Simulation summary

sapphire (Al2O3), pair made of a missing Al atom and an interstitial H atom (v_Al–H_i), charge 0, spin 1, about C1 symmetry, nucleus: Al with 6 O at 1.83 to 1.96 Å, 1.87 Å from the atom with the most spin by PBEsol on HSE06 geometries (remark: the ground state is unsure; the isotropic part lacks core polarization) → ²⁷Al Fermi contact coupling A_iso -9.96 MHz, axial part b of the aluminum-27 hyperfine interaction (A∥ = A_iso + 2b) 0.45 MHz
Al1 N1, N-on-Al antisite defect (N_Al), charge +1, spin 1/2, about Cs symmetry, nucleus: Al with 4 N at 1.86 to 1.98 Å, 2.85 Å from the atom with the most spin, mean of 2 alike by HSE (remark: the isotropic part lacks core polarization) → ²⁷Al Fermi contact coupling A_iso 5.94 MHz, axial part b of the aluminum-27 hyperfine interaction (A∥ = A_iso + 2b) 1.51 MHz